Calculated properties

EAM (force field) run on FePtPd3Ni3 (P-4m2) finished: compression modulus = 175 GPa
PBE+D3(BJ) run on HfPtS2Se2 (P2/m, monoclinic) finished: V/N = 21.4 Å³/atom
DFT-PBEsol run on SnCd3Hf4O12 (Im-3, cubic) finished: V/N = 12.7 Å³/atom
GFN1-xTB (tight binding) run on Pb4SnSe5 (I4/mmm, tetragonal), (001) in-plane biaxial strain of -0.8% finished: energy relative to the unstrained structure = 2.990 meV/atom, average in-plane normal stress (+ tensile, − compressive) = -2.423 GPa
GLLB-SC run on chalcopyrite NaPN2 (I-42d) (remark: doubtful) finished: harmonic average of the effective mass of holes over crystal directions = 1.805 m₀
PBE+U run on CsFeZrF7 (Cmcm, orthorhombic) finished: enthalpy of formation = -3.49 eV per atom
MACE-MPA-0 (machine-learned potential) run on In6SiS (P-6m2, hexagonal) finished: V/N = 30.3 Å³/atom
DFT (LDA) run on Li2LuCl5 (I4/m, tetragonal), -2.25% strain along [110], no Poisson relaxation finished: average nearest-neighbor distance = 2.340 angstrom, shortest Cl nearest-neighbour distance = 2.261 angstrom, distance from Cl to its farthest first-shell neighbor = 2.616 angstrom
SevenNet-0 (machine-learned potential) run on Ca4HfO6 (R-3c, rhombohedral) finished: compression modulus = 86 GPa
DFT-PBE run on Sr4AgCuO8 (C2/m), -1.5% biaxial strain in the (001) plane finished: energy relative to the unstrained structure = 4.081 meV/atom, average in-plane normal stress (+ tensile, − compressive) = -3.051 GPa
DFT-r2SCAN run on LiAlTe2 (R3m) finished: harmonic average of the effective mass of holes over crystal directions = 0.579 m₀
DFT-PBE run on CuInAl4S8 (R3m, rhombohedral), (11-20) in-plane biaxial strain of -1% finished: energy relative to the unstrained structure = 2.034 meV/atom, average in-plane normal stress (+ tensile, − compressive) = -1.665 GPa
DFT-PBEsol run on RbGeBrI2 (Cm, monoclinic), +3.6% strain along [001], no Poisson relaxation (remark: without LO-TO splitting) finished: highest phonon wavenumber at q = 0 (without LO–TO splitting) = 174 cm^-1
DFT-PBE run on Dy3Ni4P4 (Pmmm, orthorhombic) finished: V/N = 15.5 Å³/atom
vdW-DF run on Sr2ZrRuO6 (I4/m, tetragonal) finished: calculated electronic band gap = 0.00 eV
MACE-MPA-0 (machine-learned potential) run on YScO3 (P63/mmc, hexagonal) finished: θD^el = 530.5 K
PET-MAD-S 1.6 (machine-learned potential) run on Sr3MgPtO6 (R-3c, rhombohedral), under uniaxial strain of +1.6% in the [1-100] direction finished: energy relative to the unstrained structure = 1.696 meV/atom, uniaxial stress (+ tensile, − compressive) = 2.505 GPa
r²SCAN+rVV10 run on Ti3Ta3Ru4Cu2 (P-3m1, trigonal), (0001) in-plane biaxial strain of +1.2% finished: calculated electronic band gap = 0.00 eV
DFT-PBEsol run on SnSiO4 (P21) finished: conduction-band effective mass = 0.59 m₀
PBE+D3(BJ) run on TaSnSe4 (P-3m1, trigonal), +3% (0001) biaxial strain, out-of-plane dimension fixed finished: average DOS within approximately ±0.2 eV of the Fermi level = 0.403 states/eV per atom, energy relative to the unstrained structure = 18.66 meV/atom, average in-plane normal stress (+ tensile, − compressive) = 4.051 GPa
DFT (LDA) run on WSe2 (P63/mmc, hexagonal), lattice parameters set to WS2 values finished: conduction-band effective mass = 0.36 m₀
DFT-PBE run on W3VS8 (P-6m2, hexagonal) finished: average DOS within approximately ±0.4 eV of the Fermi level = 0.147 states/eV per atom, spin polarisation of the electronic states near the Fermi level = -23.06 %, maximum spin magnetic moment on a single atom = 0.900 Bohr magnetons
PBE+rVV10L run on ZrMoN2 (R-3m, rhombohedral) finished: average DOS within approximately ±0.2 eV of the Fermi level = 0.540 states/eV per atom, mean Fermi velocity ⟨vF⟩ = 4.800 10⁵ m/s
PET-MAD-S 1.6 (machine-learned potential) run on SbVC2, nanosheet, biaxially strained in plane by +1.2% finished: lowest q = 0 optical phonon frequency ν_opt (minus sign if imaginary) = 103.9 cm^-1